formula & space group & system & method & result \\
\hline
BaPd2Ga & P63/mmc & (11-20) surface, 8.8 Å film & r²SCAN & density of states within about 0.2 eV of the Fermi level 0.503 states/eV per atom \\
NaBGeO$_{4}$ & I-4 & Pb on the Na site, 1 in 8 & r²SCAN & lattice constant a 4.863 Å; lattice constant c 6.951 Å; mean distance from the doped site to its 4 nearest neighbours 2.447 Å; change in volume per atom 3.069 % \\